First-principles data

According to r2SCAN meta-GGA, LiEuO2 (space group Pnma) has a hole effective mass along b of 1.1 mₑ, a mh* (∥ a) of 2.8 mₑ and an effective mass of holes in the c direction of 5.8 mₑ.

According to r2SCAN meta-GGA, LaYNpO6 (space group P-31c) has a volume of 15.8 Å³ per atom.

According to r2SCAN meta-GGA, AgOs(PO4)2 (space group C2/m) has a largest sphere-integrated spin magnetisation of 1.26 μ_B.

According to r2SCAN meta-GGA, TaVRu (space group I4mm) has an enthalpy of formation of -0.33 eV/atom.

At the r2SCAN meta-GGA level, Sc8Zn (space group I4/mmm) shows an average Zn Bader charge of -2.08 e.

At the r2SCAN meta-GGA level, Zr6Ni16Si7 (space group Fm-3m) shows an average Zr Bader charge of 1.54 e, an average Ni Bader charge of -0.58 e and an average Si Bader charge of 0.02 e.

According to r2SCAN meta-GGA, In2Ga17 (space group R-3m) has a volume-normalised absorption cross-section of a small spherical particle in water over 400–700 nm of 3.5 μm²/μm³ and a volume-normalised absorption cross-section of a small spherical particle in water over 700–1350 nm of 0.91 μm²/μm³.

According to r2SCAN meta-GGA, Sr3Cu2Si2 (space group C2/m) has a CIELAB lightness L* of 76, an a* (CIELAB colour) of -4, a b* of 4 and a CIELAB chroma C* of 6.

At the r2SCAN+rVV10 shifted to the HSE06 gap level, Sc(NH3)2Br3 (space group P-1) shows a n at 589 nm along the indicatrix axis 5° from the crystallographic c axis of 1.82, a refractive index at 589 nm in a direction 12° from the a axis of 1.84 and a refractive index at 589 nm for light polarized at 38° to b of 1.85.

According to r2SCAN meta-GGA, LaBi2O4Br (space group P4/mmm) has a mh* (ab plane) of 1.0 mₑ and an effective mass of holes in the c direction of 1.2 mₑ.

At the GW (G₀W₀@r2SCAN) level, Ag2HgGeSe2S2 (space group C2) shows a computed minimum direct energy gap of 1.07 eV, a Z(VBM) of 0.73, a quasiparticle renormalization factor Z at the CBM of 0.76, a bandgap calculated with spin–orbit coupling (SOC) of 1.05 eV and a computed direct band gap with SOC of 1.05 eV.

At the HSE06 hybrid DFT level, BaGeS3 (space group P21/c) shows a computed minimum direct energy gap of 3.04 eV and a bandgap calculated with spin–orbit coupling (SOC) of 2.92 eV.

According to r2SCAN meta-GGA, MgIn2Ga2 (space group P4/mbm) has a free-carrier plasma frequency of 7.73 eV, a √⟨v_F²⟩ of 11.1 ×10⁵ m/s, a ρ0 × λ of 9.78 ×10⁻¹⁶ Ω m², a ħω_p,min of 7.28 eV, a largest intraband plasma frequency of 8.57 eV and a ρ0λ along the best axis of 8.32 ×10⁻¹⁶ Ω m².

According to r2SCAN meta-GGA, NbRu6Ga5 (space group Cmmm) has a CIELAB lightness L* of 73, an a* (CIELAB colour) of -3, a b* of -5 and a CIELAB chroma C* of 6.

At the r2SCAN meta-GGA level, RaLa2ZnS5 (space group I4/mcm) shows a r2SCAN-calculated gap in the absence of spin-orbit effects of 1.87 eV.

According to r2SCAN meta-GGA, Ti5Ru6Al (space group Immm) (remark: metallic, and in good metals electrons carry most of the heat) has a Pugh ratio (K/G) of 1.96, a vl of 6.74 km s⁻¹, a transverse speed of sound of 3.72 km s⁻¹, a Debye sound velocity vD of 4.14 km s⁻¹, a Debye characteristic temperature of 509 K and a minimum lattice contribution to the thermal conductivity of 1.3 W/(m K).

According to r2SCAN+rVV10, K2AgYCl6 (space group P21/c) has a barycentre of the filled part of the Cl 3p band referenced to the valence band edge Ev of -2.28 eV.

At the r2SCAN meta-GGA level, YAu2Ga (space group P63/mmc) shows an yttrium electric field gradient (Vzz) of -2.80 ×10²¹ V/m², an EFG asymmetry parameter η at the Y site of 0.00, a gallium electric field gradient (Vzz) of 8.28 ×10²¹ V/m², an EFG asymmetry parameter η at the Ga site of 0.00, a magnitude of CQ(Ga) of 34.2 MHz and a Ga NQR frequency ν_NQR (highest line) of 17.1 MHz.

According to r2SCAN meta-GGA, Ba2La2ZnW2O12 (space group R-3) has a B0 of 114 GPa.

At the HSE06 hybrid DFT level, C3H3O2N4I (space group P-1) shows a computed minimum direct energy gap of 3.06 eV, a bandgap calculated with spin–orbit coupling (SOC) of 2.92 eV and a computed direct band gap with SOC of 2.97 eV.

According to r2SCAN+rVV10, LaInPo2 (space group Amm2) has a mean Bader atomic volume of lanthanum of 24.0 Å3, a mean Bader atomic volume of indium of 25.5 Å3 and a mean Bader atomic volume of polonium of 41.4 Å3.

At the r2SCAN meta-GGA level, ZnIn (space group P63/mmc) shows a CIELAB lightness L* of 94, an a* (CIELAB colour) of 0.00, a b* of 1 and a CIELAB chroma C* of 1.

According to r2SCAN meta-GGA, Ca3PdZn (space group P21/m) has an electronic density of states at the Fermi level N(EF) of 0.64 per eV per atom.

According to r2SCAN+U, CuCoAs2O7 (space group P1) has a second-order elastic constant C45 of 4.7 GPa, a second-order elastic constant C46 of 0.6 GPa and a second-order elastic constant C56 of -4.6 GPa.